ordered Pb2CdS1.5Se1.5 in C2/m, monoclinic | GGA-PBEsol (remark: doubtful: the gap is so narrow that the bands may be inverted) | hole mass (harmonic mean over directions) 0.214 m_e
K2MgSnTe4 in I-42m | r²SCAN | hole mass (harmonic mean over directions) 0.650 m_e
Cd6Zn6S9TeSe2 in P31m, trigonal | rev-vdW-DF2 | hole mass (harmonic mean over directions) 0.288 m_e
PtGaS in P21 | OFR2 (remark: doubtful: the gap is so narrow that the bands may be inverted) | hole mass (harmonic mean over directions) 0.268 m_e
CrAsTe in P2_13, cubic | GGA-PBEsol | hole mass (harmonic mean over directions) 0.371 m_e | shear modulus (Hill average) 53.06 GPa | Young's modulus (Hill average) 132.6 GPa | elastic constant C11 175.4 GPa | elastic constant C12 44.47 GPa | elastic constant C44 46.08 GPa
Ir4BiAs3S4 in R3 | r²SCAN | hole mass (harmonic mean over directions) 0.560 m_e | shear modulus (Hill average) 106.5 GPa | Young's modulus (Hill average) 263.1 GPa | energy of mixing from IrBiS and IrAsS in the P213 structure 53.39 meV/atom | Poisson's ratio (Hill average) 0.236 | longitudinal speed of sound in a polycrystal 5.371 km/s
Y2SSeH2 in P-3m1, trigonal | r2SCAN+rVV10 | hole mass (harmonic mean over directions) 0.254 m_e
Se in C2221 | HSE03 | hole mass (harmonic mean over directions) 0.838 m_e [expt.: Se (trigonal, P3121): hole mass = 1.4 m_e (density-of-states)]
CsK3Sc4Te8 in Imm2 | GGA-PBEsol | hole mass (harmonic mean over directions) 0.309 m_e | energy of mixing from CsScTe2 and KScTe2 in the P63/mmc structure 4.522 meV/atom
Al3B5N5P3 in Cm, sheet, 1 layer | DFT-LDA | hole mass (harmonic mean over directions) 0.324 m_e
Sn3PtS8 in P2/m, monoclinic | MS-PBEl | hole mass (harmonic mean over directions) 1.769 m_e
Li2ThBr6 in P-31m, trigonal | r2SCAN+D3(BJ) (remark: doubtful) | hole mass (harmonic mean over directions) 1.341 m_e